Computed values

Within PBEsol, cubic perovskite cesium calcium tribromide is found to have a lowest optical phonon at the zone centre (negative if imaginary) of 28.91 cm⁻¹.